{"formula": "threefold-coordinated As with a dangling bond (bonded to one Al, one Ga and one In) near the interface of Al2O3 on As-terminated (001) In0.5Ga0.5As", "case": "0.8 Å from interface 2 on the In0.5Ga0.5As side, bottom As-terminated In0.5Ga0.5As(001) surface in contact with Al2O3", "xc": "HISS", "remark": "one site in one model; a metastable level in HSE06; the carrier is trapped on other atoms nearby; the same calculation in HSE06 failed its lab check on Si and SiC", "transition level above valence band of In0.5Ga0.5As (0/-1) [eV]": 0.41}